AM05 gives tetragonal RbNaLiNiO2 (No. 119) an electronic density of states near the Fermi level (within about 0.2 eV) of 0.759 states/eV per atom, a spin polarization around the Fermi energy of -100 % and a maximum local spin moment of 0.747 μ_B.